Calculated properties

C on O's site with added H near the interface of amorphous HfO2 on amorphous InGaZnO4, 1.0 Å into the amorphous InGaZnO4 from interface 2; HSE (remark: one site in one model; the passivant doesn't stay bonded at the defect); M_tot (spin) for charge state +6 1 μ_B; Hirshfeld spin on the main spin-bearing atom, C, q = +6 0.50 μ_B